First-principles data

Formula, Case, Method, Remark, E_ads (negative for stable adsorption) [eV]
GeH4 on α-quartz SiO2(0001) with 9.7 geminal silanols per nm², "intact molecule, surface coverage 0.70 nm^-2", HSE06-D3//r²SCAN+rVV10, the same calculation in r2SCAN+rVV10 missed its lab check, -0.23
"OH adsorbed on amorphous Si3N4 (NH2: 4.3 nm⁻², NH: 4.3 nm⁻²)", "intact molecule, surface coverage 0.86 nm^-2", ωB97M-V//r²SCAN+rVV10, "not checked against measurements; one small patch, and a learned potential made the glass; the surface is metastable, as it has a lower form; a bond of the surface opens", -2.56